DFT results

[r2SCAN] S on Si's site near the interface of SiO2 on Si0.75Ge0.25(001) strained to Si, depth in Si0.75Ge0.25 = 3.9 Å, relative to interface 1 (remark: one site in one model; one charge is only metastable; the same calculation in HSE06 missed its lab check): thermodynamic charge transition level ε(+2/+1) referenced to the Si0.75Ge0.25 valence band maximum = -0.30 eV